First-principles data

Q: What does r2SCAN meta-GGA give for Ag2GaSe2S (#9)?
A: The free-carrier plasma frequency is 2.06 eV, the Fermi-surface rms average of v_F is 2.45 ×10⁵ m/s, the λ × ρ_0 is 32.3 ×10⁻¹⁶ Ω m², the minimum unscreened plasma frequency is 1.76 eV, the largest principal value of ω_p is 2.37 eV and the resistivity × MFP along the best axis is 23.4 ×10⁻¹⁶ Ω m².

Task: estimate the r2SCAN+rVV10 result for Rb2RuBr2Cl4 (#139).
Answer: conduction-band effective mass 3.40 mₑ

Q: What does r2SCAN meta-GGA give for CaMgRh2Ge2 (#164)?
A: The NN Rh–Ge separation is 2.50 angstrom, the NN Mg–Rh separation is 2.64 angstrom and the NN Ca–Ge separation is 3.12 angstrom.

Q: What does r2SCAN meta-GGA give for Wadsley–Roth Nb12WO33?
A: The Nb 4d electron count per atom (filled states) is 2.5, the niobium 4d band centre (filled states only, valence band top at zero) is -3.65 eV, the W 5d electron count per atom (filled states) is 3.1, the tungsten 5d band centre (filled states only, valence band top at zero) is -4.06 eV, the O 2p electron count per atom (filled states) is 4.8 and the oxygen 2p band centre (filled states only, valence band top at zero) is -2.36 eV.